DFT results

r2SCAN+rVV10 predicts that the (001) BaSrSiS4 surface in #11 (Ba termination above S) has a Ba surface-atom displacement along the outward normal, referenced to the slab center of -0.33 angstrom.

DFT (r2SCAN) gives the (11-20) ZrNb3O6 surface in #148 (O termination above O, NbO and NbO) a scalar surface stress ½ Tr f (positive if tensile) of -0.5 N/m.

hybrid DFT (HSE06) gives Ga on Si's site next to interstitial F in 4H-SiC in P63mc a net magnetic moment of the defect with charge 0 of 0 Bohr magnetons and a net magnetic moment of the defect with charge -2 of 0 Bohr magnetons.

hybrid DFT (HSE06) predicts that a Vac_O center in orthorhombic barium metaniobate in #20 (multiplicity 8, Wyckoff letter c, fractional position -0.0, 0.16, 0.61) (remark: further charges may be stable; The perfect crystal gains by a distortion that a defect or a carrier set off in another calculation, so it is probably unstable at 0 K, and these numbers are for the undistorted form) has a (2+/+) thermodynamic transition level above the valence band edge of 4.05 eV and a (2+/+) thermodynamic transition level below the conduction band edge of 0.39 eV.

DFT (r2SCAN) predicts that the (100) surface of Ni2CuSn in Fm-3m (ending in half a plane of Ni over CuSn) has a Ni surface-atom displacement along the outward normal, referenced to the slab center of -0.39 angstrom.

r2SCAN+U predicts that the (100) double perovskite Ba2MnMoO6 surface (MnMoO4 termination above O, from the bulk band edges) has a CBM depth below vacuum of 4.00 eV.

r2SCAN+rVV10 predicts that YIn4Cl7 in #12 has a calculated band gap of 2.33 eV.

r2SCAN with HSE06 band edges predicts that a Zn_Hg center in HgZn2S3 in #43 (optimal growth conditions for forming the defect) has a defect formation energy at the valence band maximum (q = +2) of 0.63 eV and a defect formation energy at the valence band maximum (q = 0) of -0.05 eV.

r2SCAN with HSE06 band edges predicts that interstitial O in aragonite CaCO3 in Pnma (in the growth that favours it most) has a defect formation energy at the valence band maximum (q = +1) of 2.27 eV, a defect formation energy at the valence band maximum (q = 0) of 3.15 eV, a defect formation energy at the valence band maximum (q = -1) of 6.43 eV and a defect formation energy at the valence band maximum (q = -2) of 9.43 eV.

DFT (r2SCAN) predicts that a neutral Vac_O center in RuNbO4 in #109 (8b lattice site, (x, y, z) = (0, 0.2, 0.74), O-rich chemical potential limit) has a formation energy without structural relaxation of 5.25 eV and a total magnetic moment change ΔM of 0.0 Bohr magnetons.

r2SCAN+rVV10 gives the (110) Cu2ZnSnTeSe3 surface in #8 (Cu termination above Se) an E_vac − E_F of 5.29 eV.

r2SCAN with HSE06 band edges predicts that interstitial H in monoclinic WO3 in P21/c (in the growth that favours it most) has a defect formation energy at the valence band maximum (q = +1) of -2.46 eV, a defect formation energy at the valence band maximum (q = 0) of 0.44 eV and a defect formation energy at the valence band maximum (q = -1) of 3.79 eV.

DFT (r2SCAN) gives a neutral Vac_Pd center in Sc3Pd12Sn in #123 (palladium-rich environment, lattice site 1d at (x, y, z) = (0.5, 0.5, 0.5)) a ΔE_f of 1.05 eV.

hybrid DFT (HSE06) predicts that the (011) SrYCuSe2S surface in #63 (Cu termination above Se, from the bulk band edges) has an ionization potential (IP) of 5.97 eV.

PBE0 predicts that the N_O-Vac_Al associate in rhombohedral lanthanum aluminum oxide (remark: N_O–v_Al(+5) may not be converged; the host may rearrange around v_Al(+2); a lower state of v_Al(+2) may be missing) has a binding energy E_b for N_O••• + Vac_Al•• -> (N_O-Vac_Al)••••• (isolated defects minus complex) of 7.20 eV.

r2SCAN+U gives a random mixed crystal of LaTi0.25Pd0.75O3 in #62 an average first-neighbour Ti–O interatomic distance of 1.98 angstrom and an average first-neighbour Pd–O interatomic distance of 2.14 angstrom.